Simulation summary

monoclinic SrTaF7 (space group P2_1/m), (0 1 0) surface plane, film thickness 14.4 Å; HSE12s; ionization potential (IP): 11.46 eV
CaMgMo2O8 (space group P422); hybrid DFT (HSE06); E_form: -2.36 eV atom⁻¹
Fe3Ni7 (space group C2/m), (110) surface, 13.4 Å film; DFT (LDA); magnetization M: 1.29 μ_B/atom
tetragonal TiHg (space group P4/mmm); PET-OMat-S (machine-learned potential); E_form: -0.01 eV atom⁻¹
hexagonal SrHgSn (space group P6_3mc); DFT (PBEsol); E_form: -0.64 eV atom⁻¹
orthorhombic Ti2Ir2SiGe (space group Pmn2_1); DFT (r2SCAN); theoretical E_g: 0.00 eV
orthorhombic Pt3Si (space group Pnma), Ge incorporated on the Si sublattice (GeSi), sublattice concentration 1/8; DFT (r2SCAN); substitution energy: 1.03 eV
Zr2TiIr2RhIn3 (space group Amm2); DFT (PBEsol); E_form: -0.61 eV atom⁻¹
tetragonal Hf2SiAsTe2 (space group P-4m2); r2SCAN+D3(BJ); mean atomic volume: 22.8 Å^3/atom
Ca2Ga2O5 (space group Ima2), Co substituting for Ga (4-fold site), 25% Co; PBEsol+U; total spin moment m_s of the cell: 4 μB; maximum site-projected spin moment: 2.968 μB
tetragonal TiWMo2Si8 (space group P4/mmm), neutral Si vacancy (VSi) (next to 1 Mo, 5 Si and 4 Ti), 48 atoms per supercell; DFT (r2SCAN); density of electronic states g(E) within roughly 0.4 eV on either side of the Fermi level: 0.274 states/eV per atom
KCuFCl2 (space group I4/mcm), (100) surface, 13.9 Å film; DFT (r2SCAN); density of electronic states g(E) within roughly 0.2 eV on either side of the Fermi level: 0.227 states/eV per atom
YNiGeSi (space group Cmcm), (001) surface, 6.0 Å film; DFT (PBEsol); theoretical E_g: 0.00 eV
tetragonal Mg3Hg2Se5 (space group I-4m2), (1 0 0) surface plane, film thickness 8.5 Å; r2SCAN+rVV10; electron affinity χ: 4.31 eV
rhombohedral ZrTaC2 (space group R-3m), neutral interstitial B atom (B_i), 32-atom host supercell, chemical potentials taken from the elemental phases; r2SCAN+SOC; defect formation enthalpy ΔH_f: 3.22 eV
orthorhombic Ti2NbSi6 (space group C222); MS-PBEl; density of electronic states g(E) within roughly 0.4 eV on either side of the Fermi level: 0.314 states/eV per atom
tetragonal Ca2MgNi4Sb3 (space group P-4m2), neutral native Mg interstitial (Mg_i), 30 atoms per supercell; DFT (PBEsol); density of electronic states g(E) within roughly 0.4 eV on either side of the Fermi level: 0.461 states/eV per atom
monoclinic ThTlTe2Br (space group P2_1/m), (0 1 0) surface plane, film thickness 8.9 Å; r2SCAN+SOC; ionization potential (IP): 5.48 eV
monoclinic Mg3CdZn2Se6 (space group Cm), neutral Mg vacancy (VMg) (site 2 of 3), 36-atom host supercell, chemical potentials taken from the elemental phases; hybrid DFT (HSE06) (remark: doubtful: it includes the strain energy of another functional's geometry); defect formation enthalpy ΔH_f: 5.73 eV
monoclinic Ge9Si5 (space group Cm), neutral Si vacancy (VSi) (site 4 of 5), 42 atoms per supercell; DFT (r2SCAN) (remark: doubtful: the moment doesn't fit the electron count, so bands are partly filled on this k-mesh); total spin moment m_s of the cell: 1.066 μB; maximum site-projected spin moment: 0.156 μB
CaH2ZnSiO5 (space group Cc), Cl substituting for O (site 5 of 5), 1 in 20; DFT (r2SCAN); unit-cell parameter a: 5.209 Å; length of lattice vector b: 16.18 Å; c lattice constant: 5.445 Å; average nearest-neighbor distance at the 2-coordinate dopant site: 2.162 Å; per-atom volume change ΔV/V_0: 4.955 %
hexagonal Mg4IrPtSi2 (space group P-6m2), (11-20) surface plane, film thickness 6.3 Å; DFT (LDA); vacuum work function: 3.94 eV
cubic GdCu4Ga (space group F-43m); DFT (PBEsol); maximum site-projected spin moment: 6.781 μB
ZrTaN3 (space group Pnma), (100) surface, 8.6 Å film; r2SCAN+D3(BJ)-ATM; specific surface energy: 1.40 J/m²
SrSi2 (space group R-3m), neutral H interstitial, 24-atom cell, Si-rich; r2SCAN+SOC (remark: doubtful: it includes the strain energy of another functional's geometry); defect formation enthalpy ΔH_f: 0.11 eV
PtAg (space group P4/nmm), (110) surface, 7.9 Å film; mBEEF (remark: doubtful: it includes the strain energy of another functional's geometry); specific surface energy: 1.29 J/m²
cubic SnGe4SiN8 (space group F-43m), neutral Si on the Ge site (SiGe), 28-atom host supercell, chemical potentials taken from the elemental phases; DFT (r2SCAN); defect formation enthalpy ΔH_f: -2.31 eV
triclinic W2NCl8 (space group P-1), C incorporated on the N sublattice (CN), sublattice concentration 1/4; DFT (r2SCAN) (remark: doubtful: it includes the strain energy of another functional's geometry); substitution energy: 2.06 eV
orthorhombic Ti2ZrNi4Si4 (space group Immm); hybrid DFT (HSE06); theoretical E_g: 0.00 eV
trigonal MoZnInF6 (space group P312), (11-20) surface plane, film thickness 11.0 Å; DFT (LDA) (remark: doubtful: it includes the strain energy of another functional's geometry); specific surface energy: 0.72 J/m²
orthorhombic Rb2CuTaS4 (space group Fddd), (1 0 0) surface plane, film thickness 5.5 Å; DFT (PBEsol); specific surface energy: 0.99 J/m²
Ni2Al (space group Pnma); mBEEF; theoretical E_g: 0.00 eV